At the r2SCAN+rVV10 level, ordered AgTe0.5Se0.25S1.25 (Amm2, No. 38) shows a spectral reflectance R(λ) at 450 nm of 37 %, a spectral reflectance R(λ) at 550 nm of 32 %, a spectral reflectance R(λ) at 633 nm of 34 % and a spectral reflectance R(λ) at 650 nm of 35 %.
According to DFT (r2SCAN), CrMo4V4 (I4/mmm, No. 139) has a spectral reflectance R(λ) at 450 nm of 57 %, a spectral reflectance R(λ) at 550 nm of 59 %, a spectral reflectance R(λ) at 633 nm of 60 % and a spectral reflectance R(λ) at 650 nm of 61 %.